Computed values

formula & system & method & remark & result \\
\hline
wz-CoO(0001) with 5.7 bridging OH nm⁻², as a model of the native oxide on cobalt & MoOF4 adsorbed, surface cell area 1.40 nm², p = 10 Pa & transition-state theory on HSE06-D3(BJ)//r2SCAN+rVV10 & not checked against measurements; includes a rearrangement of the surface & base-10 logarithm of the equilibrium fractional coverage of the intact adsorbate at 250 °C, without reactions 0.0 \\
an isolated pair of neutral Br and Hf atoms & lowest electronic state found, relative to the separate atoms & scalar-relativistic ωB97M-V & not checked against measurements & pair potential V(r) at r = 0.35 Å 8637.6 eV; pair potential V(r) at r = 0.4 Å 5874.7 eV; pair potential V(r) at r = 0.45 Å 4135.8 eV; pair potential V(r) at r = 0.5 Å 2977.0 eV; pair potential V(r) at r = 0.6 Å 1565.0 eV; pair potential V(r) at r = 0.7 Å 868.1 eV \\